Ca3Al3N5 [P-1]; r2SCAN; density 3.10 g/cm3; E_hull (compound itself excluded from the hull) -6 meV atom⁻¹; cohesion energy 5.12 eV/atom
Na2BrCl [P4/mmm]; r2SCAN; density 2.76 g/cm3; E_hull (compound itself excluded from the hull) 13 meV atom⁻¹; cohesion energy 3.14 eV/atom
Ir31W [Pm-3m], spin polarization neglected; r2SCAN; density 22.38 g/cm3; cohesion energy 7.18 eV/atom; N(E_F) 0.919 per eV per atom
InY3O6 [Ia-3]; r2SCAN; density 5.47 g/cm3; E_hull (compound itself excluded from the hull) 30 meV atom⁻¹; cohesion energy 6.52 eV/atom
Ni6NbSc [Pmm2]; MS2; density 8.33 g/cm3; N(E_F) 0.51 per eV per atom
NaGdSe2 [R-3m]; r2SCAN; density 5.37 g/cm3; E_hull (compound itself excluded from the hull) -143 meV atom⁻¹; cohesion energy 4.50 eV/atom
tetragonal WSi2 [I4/mmm]; r2SCAN; density 9.90 g/cm3; E_hull (compound itself excluded from the hull) -101 meV atom⁻¹; cohesion energy 6.08 eV/atom; N(E_F) 0.06 per eV per atom; vs experiment: density 9.88 g/cm³ (tetragonal MoSi2 type)
ordered Sc0.125In0.875N [Cm]; r2SCAN; density 6.46 g/cm3; E_hull (compound itself excluded from the hull) 41 meV atom⁻¹; cohesion energy 4.01 eV/atom